Computed values

r²SCAN run on Rb4Pb3P4S15 (P1) finished: formation energy from the elements = -0.78 eV/atom
r²SCAN+U+rVV10 run on MnNbBr4 (P6_3mc) finished: average volume per atom = 28.6 Å^3/atom
r²SCAN+U run on Tl2NiCoCl6 (P4/mmm) finished: average volume per atom = 23.1 Å^3/atom
r²SCAN run on Zr4IrTe3 (P-6m2) finished: G = 54 GPa, modulus of elasticity = 136 GPa
PBEsol+DMFT at 600 K with a fixed double counting run on tellurohauchecornite (BiNi9TeS8) finished: percentage of magnetic-ion-derived states at the poorer edge of the DMFT gap Eg, reported as 0 if Eg is zero or set by a wide band = 0.0 %
GGA-PBEsol run on Eu2BeZnSi2 (Pmmn) finished: PBEsol band gap excluding f states (at the Hubbard-I valence) = 0.0 eV
r²SCAN+U run on Al3VO6 (R32) finished: calculated smallest direct gap = 1.26 eV
HSE06 run on perovskite CeFeO3 finished: average volume per atom = 12.0 Å^3/atom